1. CuMgO2 (space group I41/amd): r2SCAN shifted to the HSE06 gap zero-frequency electronic refractive index 2.31, ε∞ 5.31, real part of the complex refractive index at 589 nm 2.49, Δn(λ → ∞) 0.677, birefringence Δn at 589 nm 0.882, Abbe number (νd) 8.0
2. Na6ZrO5 (space group I4mm): r2SCAN shifted to the HSE06 gap zero-frequency electronic refractive index 1.70, ε∞ 2.90, real part of the complex refractive index at 589 nm 1.73, Δn(λ → ∞) 0.008, birefringence Δn at 589 nm 0.011, Abbe number (νd) 32
3. FrTiI3 (space group C2/m): r2SCAN+U+rVV10 shifted to the HSE06 gap zero-frequency electronic refractive index 2.02, ε∞ 4.10, real part of the complex refractive index at 589 nm 2.12, Δn(λ → ∞) 0.062, birefringence Δn at 589 nm 0.144, energy at which direct absorption first reaches 1 per micrometre 2.55 eV
4. BeGa2Te4 (space group I-4): r2SCAN shifted to the HSE06 gap + spin-orbit coupling zero-frequency electronic refractive index 2.97, ε∞ 8.82, real part of the complex refractive index at 589 nm 3.48, Δn(λ → ∞) 0.043, birefringence Δn at 589 nm 0.083, energy at which direct absorption first reaches 1 per micrometre 2.18 eV